Calculated properties

Compound; Space group; System; Functional; N(E) within ~0.4 eV of EF [states/eV per atom]
ScRhGe; Pnma; Y substituting for Sc, 1 in 8; GGA-PBEsol; 0.489